At the DFT (LDA) level, YLa in R3m shows a mean density of states in a window of roughly ±0.2 eV centred on EF of 1.366 states/eV per atom. According to DFT (LDA), osbornite (TiN) has a mean density of states in a window of roughly ±0.2 eV centred on EF of 0.385 states/eV per atom, a mean magnitude of the group velocity on the Fermi surface of 7.602 10⁵ m/s, a G_VRH of 214.2 GPa, a Hill Young's modulus EH of 526.9 GPa, an elastic stiffness constant C11 of 696.5 GPa and an elastic stiffness constant C12 of 140.2 GPa. As measured, TiN (Fm-3m) has a shear modulus of 192 GPa (cubic), a Young's modulus of 340 GPa, a C11 of 625 GPa (cubic) and a C12 of 165 GPa (cubic). At the WC level, Co6TaTi in P4/mmm (+4.5% (100) biaxial strain, out-of-plane dimension fixed) shows a mean density of states in a window of roughly ±0.2 eV centred on EF of 1.113 states/eV per atom, an electron spin polarization in an energy window around EF of -83.43 % and a largest local magnetic moment (spin contribution) of 1.121 μ_B. At the DFT (r2SCAN) level, PtCoGeSi in Pmn21 shows a mean density of states in a window of roughly ±0.2 eV centred on EF of 0.176 states/eV per atom. At the DFT (PBEsol) level, BiFePbBaO6 in F-43m (remark: doubtful) shows a mean density of states in a window of roughly ±0.2 eV centred on EF of 0.152 states/eV per atom and an electron spin polarization in an energy window around EF of -81.19 %. According to DFT (LDA), TaVO4 in Cmmm (under biaxial strain of -0.5% in the (100) plane) has a mean density of states in a window of roughly ±0.2 eV centred on EF of 0.587 states/eV per atom, an electron spin polarization in an energy window around EF of 89.45 % and a largest local magnetic moment (spin contribution) of 1.683 μ_B. According to PBE+SOC, fcc Cu has a mean density of states in a window of roughly ±0.2 eV centred on EF of 0.303 states/eV per atom and a mean magnitude of the group velocity on the Fermi surface of 10.88 10⁵ m/s. At the DFT (PBE) level, a sheet of MoTaSe4 shows a mean density of states in a window of roughly ±0.2 eV centred on EF of 0.580 states/eV per atom.